formula, space group, case, functional, result
Cu3Sb, -, "(100) film, about 9 Å thick", optB88-vdW, DOS near EF (about ±0.2 eV) 0.251 states/eV per atom
WC-type NbN, P6̄m2, -, PBE, DOS near EF (about ±0.2 eV) 0.115 states/eV per atom
tetragonal WSi₂, -, "(001)-oriented surface, 15.6 Å thick", r2SCAN+SOC, DOS near EF (about ±0.2 eV) 0.270 states/eV per atom
NaCl-type InP, -, -, PBEsol, DOS near EF (about ±0.2 eV) 0.550 states/eV per atom; Fermi velocity averaged over the Fermi surface 7.348 10⁵ m/s